First-principles data

Task: estimate the optB88-vdW result for FeGa2Se4 in P-42m, #111 (remark: not the ground state).
Answer: DOS within ~0.2 eV of EF 0.302 states/eV per atom, degree of spin polarisation around EF -96.81 % and largest on-site spin moment 3.203 μB

Q: What does PBEsol give for YNi2Ge in R-3m?
A: The DOS within ~0.2 eV of EF is 0.623 states/eV per atom, the average vF is 5.087 10⁵ m/s, the isotropic shear modulus μ (Hill approximation) is 45.11 GPa, the Hill Young's modulus EH is 119.4 GPa, the elastic stiffness coefficient c11 is 234.6 GPa and the elastic stiffness coefficient c12 is 92.28 GPa.

When FeTe (P4/nmm) is measured, the ordered moment is 2.3 μB (for Fe, approximate).
Task: estimate the r2SCAN-L result for hexagonal iron telluride in P6_3/mmc, #194.
Answer: DOS within ~0.2 eV of EF 1.035 states/eV per atom, average vF 2.869 10⁵ m/s, degree of spin polarisation around EF -42.58 % and largest on-site spin moment 2.360 μB

Q: What does mBEEF give for AuZn in P-6m2, #187 (at the lattice parameters of AuAl)?
A: The DOS within ~0.2 eV of EF is 0.379 states/eV per atom.